Formula	System	Functional	Remark	Mean energy of the second-lowest minority-spin vanadium d level in the conduction band above the valence band maximum [eV]	Energy of the bottom of the second-lowest minority-spin vanadium d level in the conduction band above the valence-band maximum [eV]	top of the second-lowest minority-spin d level of V in the conduction band relative to EV [eV]	Fractional occupancy of the second-lowest V d-derived level in the conduction band, minority spin [%]	V weight of the second-lowest minority-spin V d state in the conduction band [%]
β-Ga2O3 (C2/m) with V on 4.17% of the Ga sites (1.6×10²¹ cm⁻³)	periodic array of neutral dopants, site beside 6 O, at the undoped r2SCAN lattice, site symmetry m, no spin-orbit coupling	HSE06 on r²SCAN geometries	not checked against measurements	7.15	6.96	7.37	0.0	69